First-principles data

tetragonal ordered Ba₀.₅Sr₀.₅Co₂C₂ [I422] was studied in HSE06, where its density of states within about 0.2 eV of the Fermi level equals 0.292 states/eV per atom.
tetragonal Ba₂CaN₂ (barium calcium nitride) [I4/mmm] was studied in PBEsol, where its density of states within about 0.2 eV of the Fermi level equals 0.893 states/eV per atom.
rhombohedral intermetallic Sc₃VIr₄ [R3̄m] was studied in rev-vdW-DF2, where its density of states within about 0.2 eV of the Fermi level equals 1.001 states/eV per atom, its spin polarisation near the Fermi level equals 59.12 % and its largest spin moment on one atom equals 1.313 μB.
Within optB86b-vdW, cubic intermetallic PdIn [Pm3̄m] (+3.6% biaxial strain in the (110) plane, other dimensions held) is found to have a density of states within about 0.2 eV of the Fermi level of 0.399 states/eV per atom, a mean Fermi velocity of 8.933 10⁵ m/s, an energy relative to the unstrained cell of 32.73 meV/atom and a mean in-plane stress, positive in tension of 7.455 GPa.
Mg2Ge3 [C2/m] was studied in HSE12s, where its density of states within about 0.2 eV of the Fermi level equals 0.312 states/eV per atom.
AuAg2Te2 [C2/m] (-2.4% biaxial strain in the (010) plane) was studied in HSE06, where its density of states within about 0.2 eV of the Fermi level equals 0.125 states/eV per atom.
Within HSE12, MgSiB4 [P6/mmm] is found to have a density of states within about 0.2 eV of the Fermi level of 0.113 states/eV per atom.
Within HSE06, RhAlCu2 [Pmm2] (-1% biaxial strain in the (001) plane) is found to have a density of states within about 0.2 eV of the Fermi level of 0.279 states/eV per atom, an energy relative to the unstrained cell of 2.540 meV/atom and a mean in-plane stress, positive in tension of -3.036 GPa.
Within PBEsol, hexagonal Cd₂WNbN₄ (cadmium tungsten niobium nitride) [P6̄m2] (at 2.5 GPa) is found to have a density of states within about 0.2 eV of the Fermi level of 0.346 states/eV per atom.
Within TPSS, orthorhombic intermetallic PdSn₄ [Ccce] (remark: doubtful) is found to have a density of states within about 0.2 eV of the Fermi level of 0.418 states/eV per atom.
Within HSE06, orthorhombic intermetallic TiWMoCo [Imm2] (+1% uniaxial strain along [010], other dimensions held) is found to have a density of states within about 0.2 eV of the Fermi level of 0.567 states/eV per atom, a spin polarisation near the Fermi level of 30.17 %, a largest spin moment on one atom of 1.943 μB, an energy relative to the unstrained cell of 1.624 meV/atom and a uniaxial stress, positive in tension of 3.626 GPa.
PdNiAuIn [Pmmm] was studied in PBEsol, where its density of states within about 0.2 eV of the Fermi level equals 0.275 states/eV per atom, its shear modulus (Hill average) equals 63.76 GPa, its Young's modulus (Hill average) equals 169.9 GPa, its Poisson's ratio (Hill average) equals 0.332, its longitudinal speed of sound in a polycrystal equals 4.432 km/s and its transverse speed of sound in a polycrystal equals 2.221 km/s.
orthorhombic ZrTi₅AlAs₂ (zirconium titanium aluminum arsenide) [Amm2] (on the lattice of Hf5ZrAlAs2) was studied in PBEsol, where its density of states within about 0.2 eV of the Fermi level equals 0.536 states/eV per atom.
Within r²SCAN, hexagonal intermetallic CeZnIn [P6₃/mmc] (+2.25% biaxial strain in the (11-20) plane, other dimensions held) (remark: doubtful: it relaxed to a cell whose proportions differ from the given one's by over 8%) is found to have a density of states within about 0.2 eV of the Fermi level of 2.512 states/eV per atom, a spin polarisation near the Fermi level of 81.80 %, a largest spin moment on one atom of 0.854 μB, an energy relative to the unstrained cell of 9.156 meV/atom and a mean in-plane stress, positive in tension of 2.864 GPa.
Within HSE06, orthorhombic TiNb₃C₄ (titanium niobium carbide) [Pmm2] is found to have a density of states within about 0.2 eV of the Fermi level of 0.349 states/eV per atom.
orthorhombic PbHgSe₂ (lead mercury selenide) [Amm2] (at 1 GPa) was studied in LDA, where its density of states within about 0.2 eV of the Fermi level equals 0.343 states/eV per atom and its mean Fermi velocity equals 4.063 10⁵ m/s.
tetragonal Ce₂CuRh₅B₂ (cerium copper rhodium boride) [I4/mmm] was studied in optPBE-vdW, where its density of states within about 0.2 eV of the Fermi level equals 1.561 states/eV per atom, its spin polarisation near the Fermi level equals 60.52 % and its largest spin moment on one atom equals 0.411 μB.
Within PBEsol, cubic cadmium selenide [Fm3̄m] (+0.75% uniaxial strain along [001]) is found to have a density of states within about 0.2 eV of the Fermi level of 0.309 states/eV per atom, a mean Fermi velocity of 4.231 10⁵ m/s, an energy relative to the unstrained cell of 0.300 meV/atom and a uniaxial stress, positive in tension of 0.693 GPa.
Within HSE06, orthorhombic intermetallic TiTaMo₅ [Fmm2] is found to have a density of states within about 0.2 eV of the Fermi level of 0.632 states/eV per atom.
Within r2SCAN+rVV10, monoclinic intermetallic Ni₃PdSn₃ [Cm] is found to have a density of states within about 0.2 eV of the Fermi level of 0.577 states/eV per atom.
Within r2SCAN+D3(BJ), Ag [Fm-3m] (+1.5% biaxial strain in the (110) plane) is found to have a density of states within about 0.2 eV of the Fermi level of 0.261 states/eV per atom and a mean Fermi velocity of 14.64 10⁵ m/s.
Within BEEF-vdW, orthorhombic intermetallic Mg₂Au₂Ga [Fdd2] is found to have a density of states within about 0.2 eV of the Fermi level of 0.345 states/eV per atom and an energy relative to the Immm structure of 7.73 meV/atom.
orthorhombic intermetallic Ag₂Cu₄Pt [Imm2] was studied in r²SCAN, where its density of states within about 0.2 eV of the Fermi level equals 0.312 states/eV per atom.
Within mBEEF, CsCl-type indium monotelluride (at 1.5 GPa) is found to have a density of states within about 0.2 eV of the Fermi level of 0.608 states/eV per atom and a mean Fermi velocity of 7.874 10⁵ m/s.
Within vdW-DF2, NiPtAl2 [P4/mmm] is found to have a density of states within about 0.2 eV of the Fermi level of 0.430 states/eV per atom and a mean Fermi velocity of 6.667 10⁵ m/s.
SrLaFe2O5 [P4/mmm] was studied in PBEsol+SOC, where its density of states within about 0.2 eV of the Fermi level equals 0.453 states/eV per atom, its largest spin moment on one atom equals 3.237 μB and its largest orbital moment on one atom, in size equals 0.039 μB.
Within r²SCAN, orthorhombic intermetallic Co₂Pt₂Ni₃ [Cmmm] is found to have a density of states within about 0.2 eV of the Fermi level of 0.707 states/eV per atom, a spin polarisation near the Fermi level of -59.23 % and a largest spin moment on one atom of 2.069 μB.
Within LDA, rhombohedral AuSbSn [R3̄m] (on the lattice of CuSbSn) is found to have a density of states within about 0.2 eV of the Fermi level of 0.254 states/eV per atom.
Ti3VC2N2 [R-3m] was studied in r²SCAN, where its density of states within about 0.2 eV of the Fermi level equals 0.398 states/eV per atom.
tetragonal intermetallic LiZrPtIn [P4/nmm] was studied in LDA, where its density of states within about 0.2 eV of the Fermi level equals 0.188 states/eV per atom.
Within r2SCAN+SOC, NbReSTe3 [P3m1] is found to have a density of states within about 0.2 eV of the Fermi level of 0.863 states/eV per atom.
NbWGaC [Pm] was studied in MVS, where its density of states within about 0.2 eV of the Fermi level equals 0.423 states/eV per atom.